formula & space group & case & functional & remark & result \\
\hline
orthorhombic tungsten monoboride & - & (100) face, d_slab = 9.5 Å & HSE & - & DOS within ~0.2 eV of EF 0.320 states/eV per atom \\
NbW₂MoB₄ & Amm2, no. 38 & Ga_B center (site 1 of 3), on 1 of 12 sublattice sites & r²SCAN & - & DOS within ~0.4 eV of EF 0.375 states/eV per atom \\
RbVSe₂ & Fddd, no. 70 & Va_Se⁰ center, 32-atom simulation cell, with respect to the elemental phases & GGA-PBEsol & - & formation energy E_f 3.48 eV \\
Y2Pd5Ag & I4/mmm & Mg substituting for Ag, 1 in 4 & SevenNet-0 (machine-learned potential) & - & energy of substitution -0.19 eV \\
ScPd₃Au₃ & R3̄, no. 148 & (101̄1) face, d_slab = 11.8 Å & HSE & doubtful: it includes the strain energy of another functional's geometry & specific surface energy 1.23 J m⁻² \\
YScPt2 & P21/m & Ag substituting for Pt (10-fold site), 1 in 16 & r2SCAN+rVV10 & - & energy of substitution 2.01 eV \\
CuC₄N₂H₄Cl₂ & - & Cd_Cu center in a sheet, on 1 of 4 sublattice sites & HSEsol & - & ionization energy 6.80 eV \\
K₂YSbS₄ & P2/m, no. 10 & Sb_S⁰ center (next to 2 Sb and 1 Y), 32-atom simulation cell, with respect to the elemental phases & optPBE-vdW & doubtful: it includes the strain energy of another functional's geometry & formation energy E_f 3.23 eV \\
In₂Ga₃P₃As₂ & Cm, no. 8 & Cd_Ga center (site 2 of 3), on 1 of 9 sublattice sites & r²SCAN & doubtful & energy of substitution 1.00 eV \\
Sr7H12Cl2 & P-6 & - & DD-RSH-CAM & - & calculated largest energy gap near the Fermi level 5.863 eV; calculated occupied-unoccupied gap 5.863 eV \\
GaAlSSe₂ & Cc, no. 9 & - & r²SCAN & - & hole conductivity effective mass (directional harmonic mean) 0.627 mₑ \\
RuCo₃Ni₃ & R3m, no. 160 & - & SevenNet-0 (machine-learned potential) & - & VRH shear modulus G 64.50 GPa; Hill-averaged Young's modulus 176.9 GPa; elastic stiffness coefficient c11 355.1 GPa; elastic stiffness coefficient c12 211.1 GPa; elastic stiffness coefficient c13 146.5 GPa; elastic stiffness coefficient c33 346.4 GPa \\
TiPd₇ & I4/mmm, no. 139 & - & HSE & - & V/N 14.8 A^3/atom \\
ZrIr₂Pd & P4/mmm, no. 123 & v_Pd⁰ center, 32-atom simulation cell & HSEsol & - & DOS within ~0.4 eV of EF 0.553 states/eV per atom \\
ScNbCo₂Sb₂ & Pmn2₁, no. 31 & Co_Sc⁰ center, 24-atom simulation cell & HSE & - & calculated largest energy gap near the Fermi level 0.913 eV; calculated occupied-unoccupied gap 0.913 eV; net spin magnetic moment per cell 4 μB; largest single-site spin moment (m_max) 2.193 μB \\
Co₄Pt₃ & I4/mmm, no. 139 & - & MACE-MPA-0 (machine-learned potential) & - & elastic stiffness coefficient c44 121.2 GPa; Poisson's ratio (Hill) 0.308; vL (polycrystal) 5.084 km s⁻¹; transverse elastic wave velocity in the polycrystal 2.676 km s⁻¹; Debye temperature (elastic) 376.9 K \\
Zn₄SSe₃ & P4̄m2, no. 115 & - & HSE & - & calculated largest energy gap near the Fermi level 2.500 eV; calculated occupied-unoccupied gap 2.500 eV \\
potassium metathioborate (KBS₂) & R3̄c, no. 167 & - & GGA-PBEsol & - & E_f -0.88 eV per atom \\
YGe2TaO8 & I-4m2 & neutral Ge vacancy (site 2 of 2), 36-atom cell & DFT-LDA & - & net spin magnetic moment per cell 4 μB; largest single-site spin moment (m_max) 0.441 μB \\
TiMo₂Al₂ & - & thin (100)-oriented layer, approximately 10 Å thick, indexed in the ordered unit cell, with Ge on the outermost Al sites & HISS & - & calculated VBM–CBM gap 0.00 eV \\
Au4CuGa & Cmmm & (010) surface, 16.3 Å film & r²SCAN & - & DOS within ~0.2 eV of EF 0.270 states/eV per atom \\
Ta₇Ir₆ & R3̄m, no. 166 & (101̄1) face, d_slab = 8.9 Å & HSE & - & vacuum work function 4.49 eV \\
Nb₁₀Si₇ & P3̄1m, no. 162 & v_Si⁰ center (6-fold site), 34-atom simulation cell & r2SCAN-L & doubtful: the average over energy may be far from the value at the Fermi level itself, and can even change the other way & DOS within ~0.4 eV of EF 0.607 states/eV per atom \\
Rb₂PtH₆ & Fm3̄m, no. 225 & v_Rb⁰ center, 36-atom simulation cell & DFT-LDA & - & net spin magnetic moment per cell 0.983 μB; largest single-site spin moment (m_max) 0.033 μB \\